r2SCAN+rVV10 predicts that butanoic acid adsorbed on clean Cu(111) (0.88 nm² supercell) has a shortest distance from the molecule's O to the surface's Cu of 2.07 Å and a net Bader charge of the adsorbed molecule of -0.05 e.